First-principles data

Within DFT-r2SCAN, an N dangling bond (backed by two Si) with O in place of the N near the interface of SiO2 on Si3N4 (0.4 Å into the a-Si3N4 from interface 1) (remark: one site in one model; shallow levels aren't counted) is found to have a stable charge across the gap of amorphous Si3N4 of 0.00 e.